Q: What does HSE06 on r2SCAN geometries give for an O atom (bonded to 1 In, 2 Ga and 1 Zn at 1.92 to 2.17 Å) in In-Ga-Zn oxide (amorphous, 1:3:2 metal atomic ratio) (defect-free, quenched sample 4) (remark: such values missed their lab check; a learned potential made the glass)?
A: The electric quadrupole coupling constant C_Q of the O-17 nucleus is -4.00 MHz.

Q: What does LAK on r2SCAN geometries give for an O atom (bonded to 4 Zn at 1.93 to 2.10 Å) in In-Ga-Zn oxide (amorphous, 1:1:2 metal atomic ratio) (defect-free, quenched sample 5) (remark: such values missed their lab check; a learned potential made the glass)?
A: The electric quadrupole coupling constant C_Q of the O-17 nucleus is 2.60 MHz.

Q: What does HSE06 on r2SCAN geometries give for an O atom (bonded to 2 In and 2 Zn; 3.56 Å from the defect) at interstitial H (charge -1; as a hydroxyl; nearest metals In at 2.6 Å, In at 2.6 Å, Zn at 2.7 Å, Zn at 2.8 Å and Zn at 3.0 Å) in amorphous In-Ga-Zn oxide (In:Ga:Zn = 2:1:2) (remark: such values missed their lab check; a learned potential made the glass; it may ionize in a larger cell; metals trap two of the electrons, and in HSE06 such forms are almost never as stable as charge +1; includes a lasting rearrangement of the glass)?
A: The electric quadrupole coupling constant C_Q of the O-17 nucleus is -3.59 MHz.

Q: What does r2SCAN with semicore states give for an O atom (bonded to 3 In and 1 Zn at 1.98 to 2.31 Å) in In-Ga-Zn oxide (amorphous, 2:1:1 metal atomic ratio) (defect-free, quenched sample 7) (remark: such values missed their lab check; a learned potential made the glass)?
A: The electric quadrupole coupling constant C_Q of the O-17 nucleus is -2.19 MHz.

Task: estimate the HSE06 on r2SCAN geometries result for an O atom (bonded to 1 In and 3 Zn at 1.95 to 2.09 Å) in In-Ga-Zn oxide (amorphous, 3:1:2 metal atomic ratio) (defect-free, quenched sample 2) (remark: such values missed their lab check; a learned potential made the glass).
Answer: electric quadrupole coupling constant C_Q of the O-17 nucleus 3.36 MHz

Q: What does LAK on r2SCAN geometries give for an O atom (bonded to 2 Ga and 2 Zn; 2.44 Å from the defect) at interstitial H (charge +1; as a hydroxyl; nearest metals Zn at 2.3 Å, Zn at 2.3 Å, Zn at 2.5 Å, In at 2.6 Å and Ga at 2.9 Å) in InGaZnO₄ (amorphous) (remark: such values missed their lab check; a learned potential made the glass)?
A: The electric quadrupole coupling constant C_Q of the O-17 nucleus is 4.00 MHz.

Task: estimate the HSE06 on r2SCAN geometries result for an O atom (bonded to 2 Ga and 1 Zn; 2.40 Å from the defect) at an O vacancy holding one H (charge -1; as H on metal; the missing O was bonded to 1 In and 2 Ga; nearest metals Ga at 2.0 Å, In at 2.1 Å, Ga at 2.2 Å, Ga at 2.6 Å and Ga at 3.4 Å) in In-Ga-Zn oxide (amorphous, 2:3:1 metal atomic ratio) (remark: such values missed their lab check; a learned potential made the glass; it may ionize in a larger cell; metals trap two of the electrons, and in HSE06 such forms are almost never as stable as charge +1).
Answer: electric quadrupole coupling constant C_Q of the O-17 nucleus 5.19 MHz

Q: What does HSE06 on r2SCAN geometries give for an O atom (bonded to 4 In at 2.08 to 2.31 Å) (the lower in coupling of 2 such) in In-Ga-Zn oxide (amorphous, 5:1:3 metal atomic ratio) (defect-free, quenched sample 3) (remark: such values missed their lab check; a learned potential made the glass; the sign means little, as η is near 1)?
A: The electric quadrupole coupling constant C_Q of the O-17 nucleus is -2.62 MHz.

Q: What does LAK on r2SCAN geometries give for an O atom (bonded to 3 In and 1 Ga at 1.82 to 2.38 Å) in amorphous ternary oxide containing indium and gallium in a mole ratio of 2 to 1 (defect-free, quenched sample 2) (remark: such values missed their lab check; a learned potential made the glass; the sign means little, as η is near 1)?
A: The electric quadrupole coupling constant C_Q of the O-17 nucleus is 2.76 MHz.

Q: What does LAK on r2SCAN geometries give for an O atom (bonded to 2 Ga and 1 Zn; 1.82 Å from the defect) at interstitial H (charge -1; as a hydroxyl; nearest metals Ga at 2.4 Å, Zn at 2.5 Å, Zn at 2.6 Å, Ga at 2.8 Å and Ga at 3.0 Å) in amorphous In-Ga-Zn oxide (In:Ga:Zn = 1:1:4) (remark: such values missed their lab check; a learned potential made the glass; it may ionize in a larger cell; metals trap two of the electrons, and in HSE06 such forms are almost never as stable as charge +1)?
A: The electric quadrupole coupling constant C_Q of the O-17 nucleus is 4.29 MHz.

Task: estimate the HSE06 on r2SCAN geometries result for an O atom (bonded to 1 In and 3 Zn; to 1 In and 2 Zn without the defect; 3.02 Å from the defect) at an O vacancy (charge 0; the missing O was bonded to 3 In and 1 Zn; nearest metals In at 2.0 Å, In at 2.4 Å, Zn at 2.6 Å, In at 2.8 Å and Zn at 3.4 Å) in amorphous ternary oxide containing indium and zinc in a mole ratio of 1 to 1 (remark: such values missed their lab check; a learned potential made the glass).
Answer: electric quadrupole coupling constant C_Q of the O-17 nucleus -2.20 MHz

Q: What does r2SCAN give for an O atom (bonded to 1 In and 3 Zn at 1.91 to 2.11 Å) in amorphous ternary oxide containing indium and zinc in a mole ratio of 1 to 3 (defect-free, quenched sample 3) (remark: such values missed their lab check; a learned potential made the glass)?
A: The electric quadrupole coupling constant C_Q of the O-17 nucleus is 2.25 MHz and the quadrupolar asymmetry parameter η_Q is 0.81.

Task: estimate the LAK on r2SCAN geometries result for an O atom (bonded to 3 In; 3.86 Å from the defect) at an O vacancy holding one H (charge -1; as H on metal; the missing O was bonded to 3 In; nearest metals In at 1.4 Å, In at 1.9 Å, In at 2.3 Å, In at 3.1 Å and In at 3.8 Å) in In₂O₃ (amorphous) (remark: such values missed their lab check; a learned potential made the glass; metals trap two of the electrons, and in HSE06 such forms are almost never as stable as charge +1).
Answer: electric quadrupole coupling constant C_Q of the O-17 nucleus 3.62 MHz

Task: estimate the r2SCAN result for an O atom (bonded to 2 In, 1 Ga and 1 Zn; 3.28 Å from the defect) at an O vacancy (charge 0; the missing O was bonded to 1 In, 1 Ga and 2 Zn; nearest metals Zn at 1.7 Å, In at 1.7 Å, Ga at 2.0 Å, Zn at 2.4 Å and Zn at 3.5 Å) in In-Ga-Zn oxide (amorphous, 2:1:3 metal atomic ratio) (remark: such values missed their lab check; a learned potential made the glass; it may ionize in a larger cell; includes a lasting rearrangement of the glass).
Answer: electric quadrupole coupling constant C_Q of the O-17 nucleus 3.00 MHz and quadrupolar asymmetry parameter η_Q 0.85

Q: What does LAK on r2SCAN geometries give for an O atom (bonded to 1 Ga and 3 Zn; 1.96 Å from the defect) at an O vacancy (charge +2; the missing O was bonded to 1 Ga and 3 Zn; nearest metals Ga at 2.1 Å, Zn at 2.2 Å, Zn at 2.2 Å, Zn at 2.2 Å and Ga at 3.0 Å) in amorphous ternary oxide containing gallium and zinc in a mole ratio of 1 to 1 (remark: such values missed their lab check; a learned potential made the glass; includes a lasting rearrangement of the glass)?
A: The electric quadrupole coupling constant C_Q of the O-17 nucleus is -3.75 MHz.

Task: estimate the r2SCAN result for an O atom (bonded to 3 Ga at 1.83 to 2.02 Å) in amorphous Ga2O3 (defect-free, quenched sample 2) (remark: such values missed their lab check; a learned potential made the glass).
Answer: electric quadrupole coupling constant C_Q of the O-17 nucleus 5.79 MHz and quadrupolar asymmetry parameter η_Q 0.39

Q: What does HSE06 on r2SCAN geometries give for an O atom (bonded to 1 In and 3 Zn at 1.91 to 2.13 Å) in amorphous ternary oxide containing indium and zinc in a mole ratio of 2 to 1 (defect-free, quenched sample 2) (remark: such values missed their lab check; a learned potential made the glass)?
A: The electric quadrupole coupling constant C_Q of the O-17 nucleus is 1.34 MHz.

Q: What does HSE06 on r2SCAN geometries give for an O atom (bonded to 3 In and 1 Zn at 2.06 to 2.33 Å) in amorphous In-Ga-Zn oxide (In:Ga:Zn = 4:1:1) (defect-free, quenched sample 2) (remark: such values missed their lab check; a learned potential made the glass)?
A: The electric quadrupole coupling constant C_Q of the O-17 nucleus is 2.64 MHz.

Task: estimate the LAK on r2SCAN geometries result for an O atom (bonded to 2 Ga and 1 Zn at 1.87 to 2.04 Å) in In-Ga-Zn oxide (amorphous, 1:4:1 metal atomic ratio) (defect-free, quenched sample 2) (remark: such values missed their lab check; a learned potential made the glass).
Answer: electric quadrupole coupling constant C_Q of the O-17 nucleus 5.59 MHz

Q: What does LAK on r2SCAN geometries give for an O atom (bonded to 1 In and 2 Zn; to 1 In and 3 Zn without the defect; 3.48 Å from the defect) at an O vacancy holding two H (charge +2; as one H on metal and a hydroxyl; the missing O was bonded to 1 In, 1 Ga and 2 Zn; nearest metals Ga at 1.9 Å, Zn at 2.0 Å, Zn at 2.2 Å, In at 3.1 Å and Ga at 3.5 Å) in In-Ga-Zn oxide (amorphous, 1:3:6 metal atomic ratio) (remark: such values missed their lab check; a learned potential made the glass; the sign means little, as η is near 1)?
A: The electric quadrupole coupling constant C_Q of the O-17 nucleus is -4.48 MHz.

Task: estimate the r2SCAN result for an O atom (bonded to 3 In; 2.76 Å from the defect) at interstitial H (charge -1; as a hydroxyl; nearest metals In at 2.4 Å, In at 2.5 Å, In at 2.6 Å, In at 2.7 Å and In at 2.9 Å) in In-Ga-Zn oxide (amorphous, 10:1:1 metal atomic ratio) (remark: such values missed their lab check; a learned potential made the glass; the structure isn't a minimum in HSE06; it may ionize in a larger cell; metals trap two of the electrons, and in HSE06 such forms are almost never as stable as charge +1; includes a lasting rearrangement of the glass).
Answer: electric quadrupole coupling constant C_Q of the O-17 nucleus 5.72 MHz and quadrupolar asymmetry parameter η_Q 0.41

Task: estimate the r2SCAN result for an O atom (bonded to 3 In and 1 Zn; 3.63 Å from the defect) at interstitial H (charge +1; as a hydroxyl; nearest metals Zn at 2.5 Å, In at 2.5 Å, Ga at 2.6 Å, Zn at 2.7 Å and Zn at 3.0 Å) in In-Ga-Zn oxide (amorphous, 5:1:6 metal atomic ratio) (remark: such values missed their lab check; a learned potential made the glass; includes a lasting rearrangement of the glass).
Answer: electric quadrupole coupling constant C_Q of the O-17 nucleus -0.80 MHz and quadrupolar asymmetry parameter η_Q 0.75

Q: What does LAK on r2SCAN geometries give for an O atom (bonded to 2 In and 2 Zn; 3.01 Å from the defect) at an O vacancy (charge +2; the missing O was bonded to 2 In, 1 Ga and 1 Zn; nearest metals Zn at 1.8 Å, Ga at 2.5 Å, In at 2.6 Å, In at 2.7 Å and Zn at 3.5 Å) in In-Ga-Zn oxide (amorphous, 4:2:3 metal atomic ratio) (remark: such values missed their lab check; a learned potential made the glass; the structure isn't a minimum in HSE06)?
A: The electric quadrupole coupling constant C_Q of the O-17 nucleus is 2.33 MHz.

Task: estimate the LAK on r2SCAN geometries result for an O atom (bonded to 3 Ga; 3.72 Å from the defect) at interstitial H (charge +1; as a hydroxyl; nearest metals In at 2.4 Å, Ga at 2.5 Å, In at 2.6 Å, Ga at 3.0 Å and Ga at 3.4 Å) in amorphous ternary oxide containing indium and gallium in a mole ratio of 1 to 5 (remark: such values missed their lab check; a learned potential made the glass).
Answer: electric quadrupole coupling constant C_Q of the O-17 nucleus 3.63 MHz